PBEsol ΔSCF on r2SCAN+rVV10 geometries run on amorphous InGaZnO4 with 6.9 OH per nm², Al atom (in CH4AlO; bonded to O and C, and to 2 O of the surface) of the adsorbed product of the step O-AlMe2* + H2O → O-AlMe(OH)* + CH4 (earlier: AlMe3 monomer binds at O-H and loses Me as CH4), coverage 0.86 per nm² (remark: its lab check passed, but had no case like this; one small patch, and a learned potential made the glass; the surface is metastable, as it has a lower form; its calibration, in a metal, may not carry over; the product may have lower forms) finished: Al 2p3/2 core-electron binding energy (CEBE) from the adsorbate-free substrate's vacuum level on a scale anchored to one measured line = 77.77 eV